rev-vdW-DF2 predicts that out-diffusion of boron at the (10-11) face of ruthenium (1.5 B nm⁻², initial state: lowest-energy site 2.15–4.3 Å deep, final state: lowest-energy site ≤ 2.15 Å deep) (remark: not checked against measurements) has an overall activation barrier Ea (not ZPE-corrected) of 1.64 eV, a ZPE-corrected barrier minus uncorrected barrier of -0.03 eV and a kinetic prefactor (300 °C) of 8.7e+12 s⁻¹.

r²SCAN+rVV10 on rescaled rev-vdW-DF2 geometries gives N diffusion away from the bulk at the Al-terminated RuAl(100) surface (5.6 nitrogen adatoms per square nanometer (4 per cell), all left on the surface but the most weakly bound, which reaches its best buried site no deeper than 2.15 Å from its best site 2.15 to 4.3 Å down) (remark: not checked against measurements) an overall activation barrier Ea (not ZPE-corrected) of 2.01 eV.

rev-vdW-DF2//r²SCAN+rVV10 gives the etch step (*O)3Si(OH) + H2O(g) + H2O(g) → (*O)2Si(OH)2 + *OH + H2O(g) (H2O breaking the Si-O back bond, with a second H2O as the proton's relay) on α-quartz SiO2(10-10) with 7.6 vicinal silanols per nm² (1.31 nm² cell) (remark: r2SCAN+rVV10 missed its lab check on barriers; a better way to the gas may need less; a lower path may exist) a ΔE_overall (maximum of later-state minus earlier-state energy, incl. desorption) of 2.99 eV.

r²SCAN+rVV10 gives the reaction O-H* + HfCl4 → O-HfCl3* + HCl (first ligand exchange) on chlorinated α-Al2O3(0001) with 5.1 terminal Cl and 5.1 bridging OH per nm² (cell area 1.37 nm²) (remark: this method missed its lab check on barriers; includes a rearrangement after desorption) an effective activation barrier E_eff (maximum height of any state above any preceding state, desorption included) of 1.96 eV.